barium indium telluride (BaIn₂Te₄) (P4/nbm, no. 125), (101) surface, 5.4 Å thick layer; HSE06; mean distance to the nearest neighbour: 2.877 Å; distance between the film's outermost nuclei: 3.845 Å; shortest distance between two atoms: 2.754 Å
CrB-type VB(100), 7.5 Å thick layer; r²SCAN; mean distance to the nearest neighbour: 1.961 Å; distance between the film's outermost nuclei: 5.895 Å; shortest distance between two atoms: 1.719 Å
Ti-V-Ir compound Ti₂V₂Ir (I4/mmm, no. 139), (110) surface, 4.3 Å thick layer; r²SCAN; mean distance to the nearest neighbour: 2.409 Å; distance between the film's outermost nuclei: 2.326 Å; shortest distance between two atoms: 2.194 Å
tantalum tungsten germanide (TaWGe) (P6̄2m, no. 189), (101̄0) surface, 18.3 Å thick layer; r²SCAN; mean distance to the nearest neighbour: 2.594 Å; distance between the film's outermost nuclei: 16.60 Å; shortest distance between two atoms: 2.464 Å
tin oxide (SnO₂) (Fd3̄m, no. 227), (001) surface, 6.7 Å thick layer; r²SCAN; mean distance to the nearest neighbour: 2.064 Å; distance between the film's outermost nuclei: 4.871 Å; shortest distance between two atoms: 2.012 Å
In₂TeMoO₈(010) (Cmmm, no. 65), 10.4 Å thick layer; r²SCAN; mean distance to the nearest neighbour: 1.986 Å; distance between the film's outermost nuclei: 9.274 Å
La₆GeTe₃S₂(010) (C2/m, no. 12), 19.3 Å thick layer; r²SCAN; mean distance to the nearest neighbour: 3.026 Å; distance between the film's outermost nuclei: 17.87 Å; shortest distance between two atoms: 2.896 Å
Zr2NbIn (P4/mmm), (110) surface, 9.9 Å film; r²SCAN; mean distance to the nearest neighbour: 2.923 Å; distance between the film's outermost nuclei: 7.797 Å; shortest distance between two atoms: 2.822 Å
Pt-Pd-Ag compound PtPd₅Ag₄ (P4/mmm, no. 123), (110) surface, 5.9 Å thick layer; r²SCAN; mean distance to the nearest neighbour: 2.755 Å; distance between the film's outermost nuclei: 4.109 Å; shortest distance between two atoms: 2.661 Å
PtOF2 (Pca21), sheet, 1 layer; HSE06+D3; mean distance to the nearest neighbour: 1.930 Å; height between the outermost atoms: 5.727 Å; lattice constant a: 4.900 Å; lattice constant b: 4.948 Å
Ag-Cu-Sn compound AgCu₂Sn₄ (R3̄m, no. 166), (101̄1) surface, 11.2 Å thick layer; r²SCAN; mean distance to the nearest neighbour: 2.673 Å; distance between the film's outermost nuclei: 9.695 Å; shortest distance between two atoms: 2.620 Å
IrSiTe(010) (P2₁/c, no. 14), 9.4 Å thick layer; HSE06; mean distance to the nearest neighbour: 2.398 Å; distance between the film's outermost nuclei: 7.944 Å; shortest distance between two atoms: 2.258 Å
copper selenide (CuSe₂), (101̄0)-oriented slab, t ≈ 10 Å, outermost Se atoms replaced with Te; GGA-PBEsol; mean distance to the nearest neighbour: 2.464 Å; height between the outermost atoms: 9.355 Å; distance from a replaced site to the nearest atom of the rest of the film: 2.581 Å
Mo-Ru compound MoRu₂, (0001)-oriented slab, t ≈ 13 Å, outermost Ru atoms replaced with Ni; GGA-PBEsol; mean distance to the nearest neighbour: 2.568 Å; height between the outermost atoms: 10.40 Å; distance from a replaced site to the nearest atom of the rest of the film: 2.518 Å
Ca-La-Pt compound CaLa₂Pt₂ (P4/mbm, no. 127), (101) surface, 14.4 Å thick layer; r²SCAN; mean distance to the nearest neighbour: 2.940 Å; distance between the film's outermost nuclei: 13.38 Å; shortest distance between two atoms: 2.793 Å
copper zinc arsenide (CuZnAs) (P3̄m1, no. 164), (0001) surface, 21.6 Å thick layer; r²SCAN; mean distance to the nearest neighbour: 2.446 Å; distance between the film's outermost nuclei: 19.19 Å; shortest distance between two atoms: 2.390 Å
YTaAl (P4/nmm), (100) surface, 8.1 Å film; r²SCAN; mean distance to the nearest neighbour: 2.829 Å; distance between the film's outermost nuclei: 6.289 Å; shortest distance between two atoms: 2.723 Å
barium silver oxide (Ba₄Ag₂O) (P2₁/m, no. 11), (100) surface, 14.6 Å thick layer; r²SCAN; mean distance to the nearest neighbour: 2.730 Å; distance between the film's outermost nuclei: 14.36 Å; shortest distance between two atoms: 2.405 Å
Sc-Ru-Zn compound Sc₄RuZn (P4/mmm, no. 123), (101) surface, 12.4 Å thick layer; r²SCAN; mean distance to the nearest neighbour: 2.711 Å; distance between the film's outermost nuclei: 12.41 Å; shortest distance between two atoms: 2.454 Å
VAl12 (Im-3), (001) surface, 11.3 Å film; r²SCAN; mean distance to the nearest neighbour: 2.667 Å; distance between the film's outermost nuclei: 9.969 Å; shortest distance between two atoms: 2.626 Å
Rh-Co compound Rh₂Co₅ (R3̄m, no. 166), (112̄0) surface, 6.4 Å thick layer; GGA-PBEsol; mean distance to the nearest neighbour: 2.384 Å; distance between the film's outermost nuclei: 5.129 Å; shortest distance between two atoms: 2.309 Å
hafnium zirconium vanadium sulfide (HfZrVS₆) (Cm, no. 8), two-dimensional crystal, 1-layer; r2SCAN+D3(BJ); mean distance to the nearest neighbour: 2.441 Å; height between the outermost atoms: 2.976 Å; lattice constant a: 3.593 Å; lattice constant b: 18.33 Å
Pd5Te (Cmmm), (100) surface, 8.1 Å film; r²SCAN; mean distance to the nearest neighbour: 2.701 Å; distance between the film's outermost nuclei: 6.266 Å; shortest distance between two atoms: 2.655 Å
Ta9Nb2 (C2/m), (110) surface, 8.9 Å film; r²SCAN; mean distance to the nearest neighbour: 2.733 Å; distance between the film's outermost nuclei: 7.875 Å; shortest distance between two atoms: 2.625 Å